## HfNbTaTiC$_{4}$ (space group P$\bar{1}$, triclinic), -0.8% biaxial strain parallel to (100)
DFT (PBEsol) results
atomic volume: 10.9 A^3/atom

## lithium orthoarsenate (space group P$\bar{4}$3n, cubic)
DFT (r2SCAN) results
atomic volume: 10.2 A^3/atom

## Ta$_{2}$Ag (space group Fmmm, orthorhombic), same cell size and shape as Ta$_{2}$Zn
PET-MAD-S 1.6 (machine-learned potential) results
bulk modulus K: 199 GPa

## diniobium pentoxide (space group C2/m, monoclinic), shear strain of +1.5% between the [001] and [010] directions
hybrid DFT (HSE06) results
calculated smallest direct gap: 4.279 eV
E$_{strain}$: 0.273 meV/atom
tangential stress: 0.324 GPa
measured: unstrained Nb2O5 (orthorhombic, Pbam): band gap = 3.5 eV

## V$_{2}$MoSe$_{6}$ (space group P1, triclinic), ordered, space group Cm
BEEF-vdW results
remark: doubtful: it includes the strain energy of another functional's geometry
energy relative to the C2/m ordering: 12.17 meV/atom

## PdB$_{2}$SiO$_{6}$ (space group R$\bar{3}$, rhombohedral)
RPA@r2SCAN results
remark: doubtful: a missing or small moment may come from starting with too little spin, or none
ΔH$_{f}$: -2.13 eV atom⁻¹

## Ni$_{2}$GeS$_{4}$ (space group Fd$\bar{3}$m, cubic)
LDA (VWN) results
calculated bandgap: 0.00 eV

## MnRuRhGa (space group R3m, rhombohedral), P = 12 GPa
DFT (PBEsol) results
volumetric strain: -4.554 %

## Rb3RhH6 (space group Fm-3m), at 6 GPa
DFT (r2SCAN) results
atomic volume: 14.0 A^3/atom

## Mn4HgO5 (space group I4/m), spins ferromagnetic
DFT (PBEsol) results
magnetization M: 1.91 μB per atom

## Sr$_{4}$Hf$_{3}$O$_{10}$ (space group I4/mmm, tetragonal), P = 10 GPa
DFT (r2SCAN) results
volumetric strain: -5.475 %

## MnRuI$_{6}$ (space group C2/m, monoclinic)
rev-vdW-DF2 results
calculated bandgap: 0.00 eV

## LaAlSiO$_{5}$ (space group C2/c, monoclinic)
LAK results
atomic volume: 11.7 A^3/atom

## In5N2Sb3 (space group Imm2)
PET-OMat-S (machine-learned potential) results
remark: doubtful: it relaxed to a cell whose proportions differ from the given one's by over 8%
atomic volume: 24.3 A^3/atom

## 15R-zinc monosulfide, (0001) biaxial strain, ε$_{∥}$ = +4.5%, ε$_{⊥}$ = 0
DFT (r2SCAN) results
nearest-neighbor distance averaged over all atoms: 2.372 Å
d$_{min}$(S–first shell): 2.370 Å
longest S–X distance (X = first-shell neighbor): 2.416 Å

## Sr$_{2}$Sc$_{2}$O$_{5}$ (space group P4/mmm, tetragonal), under uniaxial strain of -2% in the [100] direction
DFT (r2SCAN) results
atomic volume: 14.5 A^3/atom

## WNiRu (space group Cmmm, orthorhombic)
rSCAN results
DOS near E$_{F}$ (about ±0.2 eV): 1.014 states/eV per atom

## MnFe$_{3}$Pd (space group I4mm, tetragonal)
vdW-DF-C09 results
remark: doubtful: it includes the strain energy of another functional's geometry
ΔH$_{f}$: 0.10 eV atom⁻¹

## CrIr2Ni9 (space group P4/mmm)
DFT (r2SCAN) results
calculated bandgap: 0.00 eV

## C$_{26}$H$_{8}$Cl$_{2}$F$_{14}$N$_{2}$O$_{4}$ (space group P$\bar{1}$, triclinic)
HSE06+D3(BJ) results
min. optical phonon freq. at Γ (imag. as negative): 30.36 cm⁻¹

## AuNCO (space group Pm, monoclinic)
r2SCAN50 results
optical absorption threshold at 10 per micron: 3.923 eV
power reflection coefficient at 589 nm: 16.29 %
refractive index at 589 nm: 2.354
extinction coefficient k at 589 nm: 0.000
refractive index at 193 nm: 2.560
extinction coefficient k at 193 nm: 1.476

## WRu$_{6}$Al$_{5}$ (space group Cmmm, orthorhombic)
DFT (PBEsol) results
remark: without LO-TO splitting
maximum zone-center phonon frequency (no LO-TO splitting): 353 cm⁻¹

## Al$_{7}$Sb$_{5}$As$_{2}$ (space group R3m, rhombohedral)
DFT (r2SCAN) results
electron band mass: 0.22 mₑ

## Co$_{2}$Ag$_{3}$Al$_{3}$ (space group P4/mmm, tetragonal), P = 7.5 GPa
r2SCAN+rVV10 results
remark: doubtful
atomic volume: 13.5 A^3/atom